[TPSS] MgTaAu2 in P4/mmm: formation energy from the elements = -0.25 eV atom⁻¹
[PET-MAD-S 1.6 (machine-learned potential)] K2AgF5 in P4/mmm: formation energy from the elements = -2.13 eV atom⁻¹
[MACE-MPA-0 (machine-learned potential)] LaCeAu2Sb2Bi2 in Pmm2, 1 + 1 superlattice: formation energy from the elements = -0.67 eV atom⁻¹
[r2SCAN meta-GGA] In3GaTe2S2 in Pm (remark: doubtful: it includes the strain energy of another functional's geometry): formation energy from the elements = -0.50 eV atom⁻¹
[DFT (PBEsol)] MnCo6Pt in Pmm2 (remark: doubtful): formation energy from the elements = 0.02 eV atom⁻¹
[DFT (PBEsol)] NbRu in P4/mmm: formation energy from the elements = -0.18 eV atom⁻¹
[r²SCAN+SOC] Ti2TaNb in P2_1/m, superlattice, 2/2 stacking (remark: doubtful: it includes the strain energy of another functional's geometry): formation energy from the elements = 0.06 eV atom⁻¹
[r2SCAN meta-GGA] YLuGe2 in Pbcm, superlattice, 2/2 stacking: formation energy from the elements = -0.94 eV atom⁻¹
[DFT (PBEsol)] Ag2Sb2TeSe in Pmc2_1, superlattice, 1/1 stacking: formation energy from the elements = -0.01 eV atom⁻¹
[HSE06 hybrid DFT] Ni2TeS6 in P-31m (remark: doubtful: it includes the strain energy of another functional's geometry): formation energy from the elements = 0.05 eV atom⁻¹
[r²SCAN+SOC] TiNb in Pmmn (remark: doubtful: it includes the strain energy of another functional's geometry): formation energy from the elements = 0.05 eV atom⁻¹
[DFT (PBEsol)] MnCu4ZnInGa in P4/mmm, superlattice, 1/1 stacking: formation energy from the elements = 0.01 eV atom⁻¹
[r2SCAN meta-GGA] NbVC2 in Pmmn, superlattice, 4/4 stacking: formation energy from the elements = -0.58 eV atom⁻¹
[r2SCAN meta-GGA] TiVB2 in P2_1/c, superlattice, 2/2 stacking: formation energy from the elements = -0.88 eV atom⁻¹
[LAK] Rb2Pb2AsBi in P3m1: formation energy from the elements = -0.41 eV atom⁻¹
[mBEEF] NbMoWAl in P4/mmm, superlattice, 2/2 stacking (remark: doubtful: it includes the strain energy of another functional's geometry): formation energy from the elements = -0.01 eV atom⁻¹
[PET-OMat-S (machine-learned potential)] SiGeS4 in Pc, superlattice, 2/2 stacking: formation energy from the elements = -0.48 eV atom⁻¹
[DFT (PBEsol)] MnZnMo2O8 in P2, 1 + 1 superlattice: formation energy from the elements = -1.88 eV atom⁻¹
[r2SCAN meta-GGA] Sr3MgSe2S2 in P4mm, superlattice, 2/2 stacking: formation energy from the elements = -2.09 eV atom⁻¹
[DFT (PBEsol)] Y4PdPtAl2 in Pmm2, 2 + 2 superlattice: formation energy from the elements = -0.72 eV atom⁻¹
[DFT (PBEsol)] CaCuAuSn2 in P2/c, superlattice, 2/2 stacking: formation energy from the elements = -0.43 eV atom⁻¹
[r2SCAN meta-GGA] Zr3Au2In in P4/mmm: formation energy from the elements = -0.51 eV atom⁻¹
[PET-OMAD-S (machine-learned potential)] HfV2MoN2 in Imm2 (remark: doubtful: it relaxed to a cell whose proportions differ from the given one's by over 8%): formation energy from the elements = -0.90 eV atom⁻¹
[r²SCAN+D3(BJ)] ZrTiSeTe3 in Pm: formation energy from the elements = -1.05 eV atom⁻¹